Simulation summary

formula	space group	method	remark	result
tetragonal intermetallic SrPd$_{4}$Al$_{8}$	No. 139	r2SCAN	metallic, and in good metals electrons carry most of the heat	B/G ratio 1.63; longitudinal acoustic velocity 6.19 km/s; transverse wave speed c$_{T}$ 3.60 km/s; mean sound velocity v$_{m}$ 3.99 km/s; Debye temperature 467 K; κ$_{min}$ 1.1 W m-1 K-1
hexagonal CaCuAs (calcium copper arsenide)	No. 194	r2SCAN	-	G-modulus 49.6 GPa; elastic modulus 121 GPa; Poisson's ratio 0.22; mass density 4.98 g/cm^3; bulk modulus B 66.7 GPa; universal elastic anisotropy (A$_{U}$) 0.53